PdSe (space group P42/mmc)
functional: vdW-DF2
density of states within about 0.2 eV of the Fermi energy: 0.591 states/eV per atom
average Fermi velocity: 2.111 10⁵ m/s

Ti2C (space group P-3m1)
functional: HSEsol
density of states within about 0.2 eV of the Fermi energy: 0.451 states/eV per atom
average Fermi velocity: 3.911 10⁵ m/s

cubic NbMn4In (space group F-43m)
functional: r2SCAN
density of states within about 0.2 eV of the Fermi energy: 0.636 states/eV per atom
spin polarisation of the electronic states near the Fermi level: 1.17 %
max. atomic spin moment m_s: 3.853 μB

rhombohedral Hf2PdN (space group R3m)
functional: LDA
density of states within about 0.2 eV of the Fermi energy: 0.615 states/eV per atom
average Fermi velocity: 3.013 10⁵ m/s

monoclinic GeCdSn2SbAs3 (space group Cm)
functional: PBEsol+D3
density of states within about 0.2 eV of the Fermi energy: 0.260 states/eV per atom

Ba2Ni2SnSbGe4 (space group Amm2)
functional: r2SCAN+rVV10
density of states within about 0.2 eV of the Fermi energy: 0.350 states/eV per atom

orthorhombic Nb4CN (space group Cmmm), lattice parameters set to Hf4CN values
functional: HSE06
density of states within about 0.2 eV of the Fermi energy: 0.614 states/eV per atom

monoclinic Y3LuCo4 (space group Cm)
functional: r2SCAN
density of states within about 0.2 eV of the Fermi energy: 0.939 states/eV per atom